Calculated properties

Al2GaSb3 in P31m was studied in TPSS (remark: doubtful: it includes the strain energy of another functional's geometry), where its E_form equals -0.12 eV per atom. Within r2SCAN, CuMgKSe2 in P2/c is found to have an a-axis length of 7.437 angstrom, a unit-cell parameter b of 5.602 angstrom, a c of 6.637 angstrom, a mass density of 3.585 g/cc, a ⟨dNN⟩ of 2.552 angstrom and an angle β between the conventional lattice vectors a and c of 107.4 °. CuGeP2 in I-42d (+1% isotropic strain within the (001) plane) was studied in r2SCAN, where its εzz (z normal to the (001) plane) equals -1.210 %. Cu2Rh in P-3m1 was studied in HSE06, where its calculated E_gap equals 0.00 eV. Within r2SCAN, CdSrCs2Cl6 in Fm-3m (-0.8% isotropic strain within the (110) plane) is found to have a mass density of 3.501 g/cc, a ⟨dNN⟩ of 2.875 angstrom, a shortest Cs–X distance (X in the first shell) of 3.828 angstrom, a longest Cs bond length in the first coordination shell of 3.888 angstrom and an εzz (z normal to the (110) plane) of 0.746 %. Within r²SCANh, PbLaO2Br in I4mm (+2% equibiaxial strain in (001), other strain components zero) is found to have a calculated minimum direct energy gap of 4.128 eV. Al3GaN2Sb2 in P3m1 was studied in PBEsol (remark: doubtful: it relaxed to a cell whose proportions differ from the given one's by over 8%), where its density of electronic states g(E) within roughly 0.2 eV on either side of the Fermi level equals 0.347 states/eV per atom. Within vdW-DF3-opt1, Si3GeO8 in P1 (remark: doubtful: it includes the strain energy of another functional's geometry) is found to have an alloy formation enthalpy from the I-4 parent compounds SiO2 and GeO2 of 8.951 meV per atom.